Computed values

compound	symmetry	observed	method	result
W2Si2N5	P3m1	-	PBE	net magnetic moment 0.0 μB per atom
LiPO3	No. 9	LiPO3 (monoclinic, P2/c): density = 2.461 g/cm³	r2SCAN	density 2.08 g/cm³; energy above competing phases 19 meV/atom; cohesive energy 5.14 eV/atom